Computed values

Within r²SCAN+rVV10, O10Sn3Ti2 (#35) is found to have a density of 5.97 g/cm³, an energy above competing phases of 30 meV/atom and a cohesive energy of 5.74 eV/atom.
O7SrV3 (#59) was studied in r²SCAN+U, where its density equals 3.92 g/cm³ and its energy above competing phases equals 10 meV/atom.
FNaNiO4S (#15) was studied in r²SCAN+U, where its density equals 3.60 g/cm³ and its energy above competing phases equals -13 meV/atom.
Within r²SCAN+D4, telluronevskite (Bi3Se2Te) (#164) is found to have a density of 7.90 g/cm³, an energy above competing phases of 3 meV/atom and a states at Fermi level of 0.05 per eV per atom.
Within DFT-r2SCAN, Ba3CaPd (Cm) is found to have a density of 3.97 g/cm³, a cohesive energy of 2.72 eV/atom and a states at Fermi level of 0.69 per eV per atom.
Within DFT-r2SCAN, CaP2Pd4 (#136) is found to have a density of 7.80 g/cm³, an energy above competing phases of 36 meV/atom, a cohesive energy of 4.39 eV/atom and a states at Fermi level of 0.53 per eV per atom.
Se4SnZr (#10) was studied in DFT-r2SCAN, where its density equals 5.27 g/cm³, its energy above competing phases equals 61 meV/atom and its cohesive energy equals 4.12 eV/atom.
SrHfO3 (Pnma) was studied in r²SCAN+rVV10, where its density equals 7.71 g/cm³, its energy above competing phases equals -51 meV/atom and its cohesive energy equals 7.16 eV/atom. Experimentally, SrHfO3 (Pnma) has a density of 7.6 g/cm³ (orthorhombic perovskite).